formula, symmetry, case, theory, remark, ²⁹Si Fermi contact term [MHz], A_dip(²⁹Si) (A∥ = A_iso + 2A_dip) [MHz]
4H-silicon carbide, P63mc, "Mo interstitial, 4H polytype, charge +2, spin 1, about Cs symmetry, nucleus: Si with 4 C at 1.76 to 2.04 Å and 1 Mo at 2.24 Å, 2.24 Å from the atom with the most spin, mean of 2 alike", r²SCAN on HSE06 geometries, the ground state is unsure; the isotropic part lacks core polarization, 13.1, 1.08
c-silicon, -, "In at a substitutional site complexed with C at a substitutional site, charge 0, spin 1/2, about Cs symmetry, nucleus: Si with 4 Si at 2.36 Å, 3.78 Å from the atom with the most spin, mean of 2 alike, the lower in isotropic coupling's size of 2 such", DD-PBE0 on HSE06 geometries, the cell is far too small for this state; the isotropic part lacks core polarization, -1.58, -2.00